First-principles data

At the GGA-PBEsol level, fluorine incorporated on the nitrogen sublattice (4-fold site) in SrHf2N3 [C2/m] (site fraction 1/15) shows an electronic DOS in a window of about ±0.4 eV centered on the Fermi energy of 0.263 states/eV per atom.
According to rVV10, Ti2Cu3Al [P63/mmc] has an electronic DOS in a window of about ±0.4 eV centered on the Fermi energy of 0.896 states/eV per atom, a spin polarisation of the electronic states near the Fermi level of 19.51 % and a maximum site-projected spin moment of 0.880 μB.
According to GGA-PBEsol, antimony incorporated on the indium sublattice in InTe [Fm-3m] (3.7% Sb doping) (remark: doubtful: the k-mesh, or the interpolation on it, may be too coarse) has an electronic DOS in a window of about ±0.4 eV centered on the Fermi energy of 0.495 states/eV per atom.
At the r2SCAN+SOC level, a neutral calcium vacancy in CaTi2Ir3 [P4/mmm] (periodic cell with 54 atoms) shows an electronic DOS in a window of about ±0.4 eV centered on the Fermi energy of 0.500 states/eV per atom.